First-principles data

Within r2SCAN, Sc₄RhCu₂Zn (space group R3̄m, no. 166) is found to have an intensity reflection coefficient at 450 nm of 36 %, an intensity reflection coefficient at 550 nm of 42 %, an intensity reflection coefficient at 633 nm of 46 % and an intensity reflection coefficient at 650 nm of 47 %.

Within r2SCAN, ScAgSn (space group P6₃mc, no. 186) is found to have an intensity reflection coefficient at 450 nm of 48 %, an intensity reflection coefficient at 550 nm of 51 %, an intensity reflection coefficient at 633 nm of 58 % and an intensity reflection coefficient at 650 nm of 58 %.

Sr₂GaSnN (space group P2₁/m, no. 11) was studied in r2SCAN+rVV10, where its intensity reflection coefficient at 450 nm equals 42 %, its intensity reflection coefficient at 550 nm equals 39 %, its intensity reflection coefficient at 633 nm equals 36 % and its intensity reflection coefficient at 650 nm equals 36 %.

Within r2SCAN, MgGa₂Al (space group Pnma, no. 62) is found to have an intensity reflection coefficient at 450 nm of 81 %, an intensity reflection coefficient at 550 nm of 78 %, an intensity reflection coefficient at 633 nm of 76 % and an intensity reflection coefficient at 650 nm of 76 %.

Fe₂As (space group P4/nmm, no. 129) was studied in r2SCAN, where its intensity reflection coefficient at 450 nm equals 45 %, its intensity reflection coefficient at 550 nm equals 50 %, its intensity reflection coefficient at 633 nm equals 55 % and its intensity reflection coefficient at 650 nm equals 55 %.

Within r2SCAN, L10 VPt is found to have an intensity reflection coefficient at 450 nm of 61 %, an intensity reflection coefficient at 550 nm of 63 %, an intensity reflection coefficient at 633 nm of 61 % and an intensity reflection coefficient at 650 nm of 60 %.

ZrNi₂Ga₂ (space group P4/nmm, no. 129) was studied in r2SCAN, where its intensity reflection coefficient at 450 nm equals 40 %, its intensity reflection coefficient at 550 nm equals 46 %, its intensity reflection coefficient at 633 nm equals 52 % and its intensity reflection coefficient at 650 nm equals 53 %.

Within r2SCAN, BaMgCu₂ (space group R3̄m, no. 166) is found to have an intensity reflection coefficient at 450 nm of 44 %, an intensity reflection coefficient at 550 nm of 64 %, an intensity reflection coefficient at 633 nm of 68 % and an intensity reflection coefficient at 650 nm of 68 %.

Within r2SCAN, Ca₆Pd₅Cu (space group Immm, no. 71) is found to have an intensity reflection coefficient at 450 nm of 51 %, an intensity reflection coefficient at 550 nm of 68 %, an intensity reflection coefficient at 633 nm of 76 % and an intensity reflection coefficient at 650 nm of 77 %.

VNiAl₂ (space group P4/mmm, no. 123) was studied in r2SCAN, where its intensity reflection coefficient at 450 nm equals 52 %, its intensity reflection coefficient at 550 nm equals 60 %, its intensity reflection coefficient at 633 nm equals 56 % and its intensity reflection coefficient at 650 nm equals 56 %.

Mg₂RhB₆ (space group Pbam, no. 55) was studied in r2SCAN, where its intensity reflection coefficient at 450 nm equals 42 %, its intensity reflection coefficient at 550 nm equals 44 %, its intensity reflection coefficient at 633 nm equals 44 % and its intensity reflection coefficient at 650 nm equals 44 %.

CaAu₂GaSn (space group P4/nmm, no. 129) was studied in r2SCAN, where its intensity reflection coefficient at 450 nm equals 53 %, its intensity reflection coefficient at 550 nm equals 61 %, its intensity reflection coefficient at 633 nm equals 64 % and its intensity reflection coefficient at 650 nm equals 65 %.

Ni2Pt (space group Cmcm) was studied in r2SCAN, where its intensity reflection coefficient at 450 nm equals 68 %, its intensity reflection coefficient at 550 nm equals 67 %, its intensity reflection coefficient at 633 nm equals 70 % and its intensity reflection coefficient at 650 nm equals 70 %.

Within r2SCAN, Au8Al2Sn (space group C2/m) is found to have an intensity reflection coefficient at 450 nm of 72 %, an intensity reflection coefficient at 550 nm of 73 %, an intensity reflection coefficient at 633 nm of 74 % and an intensity reflection coefficient at 650 nm of 74 %.

CeAl4 (space group I4/mmm) was studied in r2SCAN, where its intensity reflection coefficient at 450 nm equals 63 %, its intensity reflection coefficient at 550 nm equals 58 %, its intensity reflection coefficient at 633 nm equals 56 % and its intensity reflection coefficient at 650 nm equals 56 %.

Within r2SCAN, Mg₅Au₃Zn (space group P6₃/mcm, no. 193) is found to have an intensity reflection coefficient at 450 nm of 80 %, an intensity reflection coefficient at 550 nm of 84 %, an intensity reflection coefficient at 633 nm of 83 % and an intensity reflection coefficient at 650 nm of 84 %.

Within r2SCAN, Sr₃Rh₄Si₄ (space group I4̄3m, no. 217) is found to have an intensity reflection coefficient at 450 nm of 41 %, an intensity reflection coefficient at 550 nm of 39 %, an intensity reflection coefficient at 633 nm of 47 % and an intensity reflection coefficient at 650 nm of 46 %.

Within r2SCAN, SmMgPt (space group P6̄2m, no. 189) is found to have an intensity reflection coefficient at 450 nm of 51 %, an intensity reflection coefficient at 550 nm of 59 %, an intensity reflection coefficient at 633 nm of 56 % and an intensity reflection coefficient at 650 nm of 54 %.

YPd3Cu2 (space group P6/mmm) was studied in r2SCAN, where its intensity reflection coefficient at 450 nm equals 62 %, its intensity reflection coefficient at 550 nm equals 63 %, its intensity reflection coefficient at 633 nm equals 62 % and its intensity reflection coefficient at 650 nm equals 62 %.

Ta₂MoRh (space group P4/mmm, no. 123) was studied in r2SCAN, where its intensity reflection coefficient at 450 nm equals 57 %, its intensity reflection coefficient at 550 nm equals 63 %, its intensity reflection coefficient at 633 nm equals 58 % and its intensity reflection coefficient at 650 nm equals 58 %.

Within r2SCAN, Mg5Ru (space group C2/m) is found to have an intensity reflection coefficient at 450 nm of 64 %, an intensity reflection coefficient at 550 nm of 56 %, an intensity reflection coefficient at 633 nm of 53 % and an intensity reflection coefficient at 650 nm of 53 %.

ZrPTe (space group P4/nmm, no. 129) was studied in r2SCAN+rVV10, where its intensity reflection coefficient at 450 nm equals 44 %, its intensity reflection coefficient at 550 nm equals 38 %, its intensity reflection coefficient at 633 nm equals 35 % and its intensity reflection coefficient at 650 nm equals 34 %.

Within r2SCAN, TiNi₅P (space group P4/mmm, no. 123) is found to have an intensity reflection coefficient at 450 nm of 60 %, an intensity reflection coefficient at 550 nm of 61 %, an intensity reflection coefficient at 633 nm of 61 % and an intensity reflection coefficient at 650 nm of 62 %.

Within r2SCAN, La₂BC₂ (space group I4/mmm, no. 139) is found to have an intensity reflection coefficient at 450 nm of 22 %, an intensity reflection coefficient at 550 nm of 18 %, an intensity reflection coefficient at 633 nm of 21 % and an intensity reflection coefficient at 650 nm of 22 %.

Within r2SCAN, CaRuAs₂ (space group P4/nmm, no. 129) is found to have an intensity reflection coefficient at 450 nm of 42 %, an intensity reflection coefficient at 550 nm of 56 %, an intensity reflection coefficient at 633 nm of 55 % and an intensity reflection coefficient at 650 nm of 55 %.

Within r2SCAN, BaPt₄B (space group P6/mmm, no. 191) is found to have an intensity reflection coefficient at 450 nm of 47 %, an intensity reflection coefficient at 550 nm of 54 %, an intensity reflection coefficient at 633 nm of 53 % and an intensity reflection coefficient at 650 nm of 53 %.

HfZrMoNi (space group F4̄3m, no. 216) was studied in r2SCAN, where its intensity reflection coefficient at 450 nm equals 50 %, its intensity reflection coefficient at 550 nm equals 53 %, its intensity reflection coefficient at 633 nm equals 58 % and its intensity reflection coefficient at 650 nm equals 60 %.

Within r2SCAN, Sc₂MgCu₂Au₂Al (space group P4̄m2, no. 115) is found to have an intensity reflection coefficient at 450 nm of 36 %, an intensity reflection coefficient at 550 nm of 47 %, an intensity reflection coefficient at 633 nm of 61 % and an intensity reflection coefficient at 650 nm of 63 %.

Within r2SCAN, Nb₁₃W₃ (space group Amm2, no. 38) is found to have an intensity reflection coefficient at 450 nm of 57 %, an intensity reflection coefficient at 550 nm of 56 %, an intensity reflection coefficient at 633 nm of 58 % and an intensity reflection coefficient at 650 nm of 58 %.

SrAg₂Si₂ (space group I4/mmm, no. 139) was studied in r2SCAN, where its intensity reflection coefficient at 450 nm equals 40 %, its intensity reflection coefficient at 550 nm equals 38 %, its intensity reflection coefficient at 633 nm equals 34 % and its intensity reflection coefficient at 650 nm equals 36 %.

Within r2SCAN, Ni₄RuAl₅ (space group P4/mmm, no. 123) is found to have an intensity reflection coefficient at 450 nm of 43 %, an intensity reflection coefficient at 550 nm of 45 %, an intensity reflection coefficient at 633 nm of 44 % and an intensity reflection coefficient at 650 nm of 45 %.

Chevrel phase HoMo₆Se₈ was studied in r2SCAN, where its intensity reflection coefficient at 450 nm equals 43 %, its intensity reflection coefficient at 550 nm equals 44 %, its intensity reflection coefficient at 633 nm equals 45 % and its intensity reflection coefficient at 650 nm equals 44 %.